Calculated properties

1. cubic yttrium(III) oxide, yttrium-site germanium adjacent to yttrium-site zirconium (Ge_Y–Zr_Y), charge +1, spin 1/2, on the Y site with 6 O at a mean 2.28 Å and the Y site with 6 O at a mean 2.28 Å, about C1 symmetry, nucleus: Zr with 6 O at 2.00 to 2.21 Å, part of the defect, 3.87 Å from the atom with the most spin: PBEsol on HSE06 geometries (remark: this charge is never the stable one; the isotropic part is numerically unsure by about 3 MHz; the isotropic part lacks core polarization) isotropic ⁹¹Zr hyperfine coupling a 1.06 MHz